Computed values

With optB88-vdW//rev-vdW-DF2, we obtain for the reaction RhCl(PF3)2(g) + 1/6 Al(CH3)3(g) → Rh(s) + 1/6 AlCl3(g) + 2 PF3(g) + 1/2 CH3Cl(g) (remark: this method missed its lab check, putting depositions too far uphill) an electronic energy of reaction of -0.50 eV, a ΔG at 200 °C with each gas at 1 bar of -1.58 eV, a ΔG at 300 °C with each gas at 1 bar of -1.78 eV and a ΔG at 400 °C with each gas at 1 bar of -1.98 eV.